First-principles data

rhombohedral AgSbTe₂
functional: r2SCAN+rVV10
reflectance trough wavelength: 750 nm
reflectance at the dip minimum: 59 %

ordered Hg₀.₂Cd₀.₈Se (R3m, #160)
functional: r2SCAN+rVV10
in-plane (ab) electron effective mass: 0.064 m₀
c-axis electron effective mass: 0.078 m₀